DFT results

crystal & space group & functional & remark & result \\
\hline
Li2CdSiS4 & Pmn21 & r²SCAN & signs depend on the cell's orientation & linear EO (Pockels) coefficient r$_{33}$ -1.45 pm/V; linear EO (Pockels) coefficient r$_{51}$ 1.02 pm/V; linear EO (Pockels) coefficient r$_{23}$ 0.92 pm/V; linear EO (Pockels) coefficient r$_{13}$ 0.87 pm/V; linear EO (Pockels) coefficient r$_{42}$ 0.57 pm/V \\
B4 MgSe & - & r2SCAN and r2SCAN+rVV10 & signs depend on the cell's orientation & linear EO (Pockels) coefficient r$_{33}$ 1.02 pm/V; linear EO (Pockels) coefficient r$_{13}$ -0.14 pm/V; linear EO (Pockels) coefficient r$_{51}$ -0.07 pm/V \\
ScSnF$_7$ & #4 & r²SCAN & signs depend on the cell's orientation & linear EO (Pockels) coefficient r$_{41}$ 0.09 pm/V; linear EO (Pockels) coefficient r$_{63}$ 0.03 pm/V \\
CuGaTeS & #9 & r²SCAN & signs depend on the cell's orientation & linear EO (Pockels) coefficient r$_{62}$ 1.05 pm/V; linear EO (Pockels) coefficient r$_{11}$ 1.02 pm/V; linear EO (Pockels) coefficient r$_{21}$ 0.67 pm/V; linear EO (Pockels) coefficient r$_{33}$ -0.29 pm/V \\
InGaTe$_3$ & #9 & r2SCAN and r2SCAN+rVV10 & signs depend on the cell's orientation & linear EO (Pockels) coefficient r$_{13}$ 2.72 pm/V; linear EO (Pockels) coefficient r$_{11}$ 2.48 pm/V; linear EO (Pockels) coefficient r$_{31}$ 0.95 pm/V; linear EO (Pockels) coefficient r$_{53}$ -0.82 pm/V \\
SmZrF$_7$ & #4 & r²SCAN & signs depend on the cell's orientation & linear EO (Pockels) coefficient r$_{22}$ 0.56 pm/V; linear EO (Pockels) coefficient r$_{32}$ 0.21 pm/V; linear EO (Pockels) coefficient r$_{43}$ 0.15 pm/V; linear EO (Pockels) coefficient r$_{12}$ -0.14 pm/V; linear EO (Pockels) coefficient r$_{52}$ 0.14 pm/V; linear EO (Pockels) coefficient r$_{41}$ 0.09 pm/V \\
RhSbSe & #198 & r²SCAN & signs depend on the cell's orientation & linear EO (Pockels) coefficient r$_{41}$ 0.38 pm/V \\
ordered W$_{0.5}$Mo$_{0.5}$Se$_{0.5}$S$_{1.5}$ & #156 & r2SCAN and r2SCAN+rVV10 & signs depend on the cell's orientation & linear EO (Pockels) coefficient r$_{33}$ -0.19 pm/V; linear EO (Pockels) coefficient r$_{22}$ 0.07 pm/V; linear EO (Pockels) coefficient r$_{51}$ -0.06 pm/V; linear EO (Pockels) coefficient r$_{13}$ -0.03 pm/V \\
CuAlTeSe & #24 & r²SCAN & signs depend on the cell's orientation & linear EO (Pockels) coefficient r$_{41}$ -1.23 pm/V; linear EO (Pockels) coefficient r$_{52}$ -1.11 pm/V; linear EO (Pockels) coefficient r$_{63}$ -0.98 pm/V \\
AgCNH$_2$S$_2$ & #122 & r²SCAN & signs depend on the cell's orientation & linear EO (Pockels) coefficient r$_{41}$ 5.01 pm/V; linear EO (Pockels) coefficient r$_{63}$ 4.45 pm/V \\
RuAsP & Pmn21 & r²SCAN & signs depend on the cell's orientation & linear EO (Pockels) coefficient r$_{33}$ 2.30 pm/V; linear EO (Pockels) coefficient r$_{13}$ 1.92 pm/V; linear EO (Pockels) coefficient r$_{23}$ 0.94 pm/V; linear EO (Pockels) coefficient r$_{51}$ 0.77 pm/V; linear EO (Pockels) coefficient r$_{42}$ 0.27 pm/V \\
ZnBe$_2$Te$_3$ & #9 & r²SCAN & signs depend on the cell's orientation & linear EO (Pockels) coefficient r$_{42}$ 0.62 pm/V; linear EO (Pockels) coefficient r$_{13}$ 0.61 pm/V; linear EO (Pockels) coefficient r$_{53}$ -0.07 pm/V; linear EO (Pockels) coefficient r$_{31}$ 0.06 pm/V \\